Q: What does transition-state theory on rev-vdW-DF2//r²SCAN+rVV10 give for (cyclopentadienyl)tris(dimethylamido)hafnium adsorbed on a full inhibitor layer of 1,3-dimethylimidazol-2-ylidene (bound by IMe → C5H7N2* + ½ H2; 3.4 per nm²) on clean W(110) (A = 1.48 nm², P = 10 Pa) (remark: not checked against measurements; with estimated vibrations)?
A: The log10 of the equilibrium fractional coverage by the intact molecule, ignoring reactions (250 °C) is -9.3.

Task: estimate the harmonic transition-state theory on rev-vdW-DF2 result for the reaction SiCl3OH* → SiCl3* + OH* on Si-terminated tetragonal WSi2(112) (remark: this method missed its lab check on barriers; the saddle is mainly another motion than the bond's breaking).
Answer: log10 of the forward rate constant in s⁻¹ (200 °C) 5.4, log10 of the forward rate constant in s⁻¹ (300 °C) 6.5, log10 of the forward rate constant in s⁻¹ (400 °C) 7.4, log10 of the backward rate constant in s⁻¹ (300 °C, per site at unit coverages) -3.1 and log10 of the reaction probability per collision from the gas (300 °C) -6.0

Q: What does PBEsol + Landauer transport give for interstitial oxygen impurity in an asymmetric Σ75 coincidence boundary of fcc rhodium, (3 -4 0)/(2 -11 10), 52.2° (site ranked 148 of 164 by stability with a machine-learned interatomic potential (1 = most stable), 0.92 solute atoms/nm²) (remark: the same calculation in r2SCAN missed its lab check on pure metals' clean boundaries)?
A: The specific resistance added to the clean boundary's is 0.035 fΩ m², the specific resistance is 0.459 fΩ m², the mean electron reflection probability (incident from the (3 -4 0) grain) is 51.8 %, the mean electron reflection probability (incident from the (2 -11 10) grain) is 51.2 % and the Landauer conductance per area is 1.122 ×10¹⁵ S/m².

Task: estimate the optB88-vdW//r²SCAN+rVV10 result for the reaction [C2H3O2]* + HfCl4 → Cl* + [C2H3O2]HfCl3* at a full inhibitor layer of acetic acid (bound by AcOH + OH* → C2H3O2* + H2O; 5.6 per nm²), less one molecule per cell, on Cu2O(100) with 5.6 bridging OH per nm² (a model of copper's native oxide) (1.43 nm² cell) (remark: not checked against measurements).
Answer: reaction energy (from the separated reactants to the adsorbed products) -1.16 eV

Q: What does harmonic transition-state theory on rev-vdW-DF2 give for the reaction Al(dmap)Cl* → Al(dmap)* + Cl* on Al/Ni-terminated NiAl(110) (dmap: 1-dimethylamino-2-propoxide) (remark: this method missed its lab check on barriers)?
A: The log10 of the forward rate constant in s⁻¹ (200 °C) is 4.4, the log10 of the forward rate constant in s⁻¹ (300 °C) is 6.2 and the log10 of the forward rate constant in s⁻¹ (400 °C) is 7.4.

Q: What does r²SCAN+rVV10 give for the reaction O-SiMe3* + SiH2(NEt2)2 → O-SiH2(NEt2)* + SiMe3(NEt2) (inhibitor's displacement; following O-H* + SiMe3(NMe2) → O-SiMe3* + HNMe2; the grafted Si is bonded to one O of the surface) on OH-terminated α-cristobalite SiO2(101), 4.9 single SiOH/nm² (slab model with a 1.63 nm² lateral cell) (remark: not checked against measurements; a higher saddle may lie on the way)?
A: The activation barrier (from the adsorbed state) is 2.38 eV, the transition-state energy (relative to the separated reactants) is 1.36 eV, the reverse barrier (from the adsorbed products) is 1.97 eV and the overall barrier (largest rise from any state to a later one, desorption included) is 2.38 eV.

Q: What does optB88-vdW//r²SCAN+rVV10 give for the reaction [C5H13O2Si]* + Ru(tmm)(CO)3 → [C5H13O2Si]Ru(tmm)(CO)2* + CO (Ru(tmm)(CO)3 = tricarbonyl(trimethylenemethane)ruthenium) at a full inhibitor layer of trimethoxy(propyl)silane (bound by Si(nPr)(OMe)3 + H* → SiC5H13O2* + CH4O; 1.6 per nm²) on amorphous Ta2O5 with 4.7×10¹⁴ OH/cm² (1.27 nm² of surface per supercell) (remark: not checked against measurements; one patch of a glass that a learned potential made; the slab has a lower form)?
A: The reaction energy (from the separated reactants to the adsorbed products) is 0.72 eV and the reaction energy (from the separated reactants to the separated products) is 0.95 eV.

Task: estimate the RPBE on r²SCAN geometries result for vacancy-assisted iron migration in titanium disilicide (space group Fddd) (substitutional on the Ti site, paired with V_Ti, lattice parameters a < b < c) (remark: not checked against measurements).
Answer: solute-vacancy binding energy (positive if they attract) 0.36 eV

Q: What does DD-RSH-CAM give for germanium incorporated on the arsenic sublattice (Ge_As) in CuAu-I GaAlAs2 (ordered alloy) (remark: this charge state isn't settled)?
A: The distance from the Ge atom to its nearest neighbour, Al (charge +1) is 2.43 Å and the displacement of the Ge atom from the lattice site (charge +1) is 0.10 Å.

Task: estimate the ωB97M-V/SMD//B3LYP-D4 result for the first transition state in the aqueous cleavage of the Si-N bond of Si(NHSiH3)2(OH)-NHSiH3 (a cluster model of silicon nitride) by F⁻ (3 further explicit waters, etchant at 1 mol/L, associative path; at this point: Si-F forms).
Answer: Si-N Wiberg bond order (bond to the leaving group) 0.72, intrinsic atomic orbital charge on the central Si 1.76 e, intrinsic atomic orbital charge on the leaving N -1.17 e and Si-F Wiberg bond order (forming bond) 0.20

Q: What does r²SCAN+rVV10 give for Mg-substituted wurtzite ZnO (33.3% cation-site substitution) ((0001) film, equibiaxial strain -2%, one SQS realization, cell contents Zn32Mg16O48)?
A: The effective coordination number of Zn is 4.0, the mean bond length of Zn is 1.958 Å, the effective coordination number of Mg is 4.0, the mean bond length of Mg is 1.946 Å, the effective coordination number of O is 4.0 and the mean bond length of O is 1.954 Å.

Task: estimate the r²SCAN+rVV10 result for Au on W(110) in pseudomorphic registry.
Answer: lower principal misfit strain (positive if stretched) (against its own fcc (111)) -11.0 %, higher principal misfit strain (positive if stretched) (against its own fcc (111)) 9.0 % and biaxial misfit strain (positive if stretched) (against bcc (110) at the same volume per atom) -2.9 %